Simulation summary

At the r2SCANh level, orthorhombic KRbTiBrCl5 in No. 44 (remark: doubtful: it includes the strain energy of another functional's geometry) shows a formation energy referenced to the I4mm phases of Rb2TiBrCl5 and K2TiBrCl5 of 1.014 meV/atom.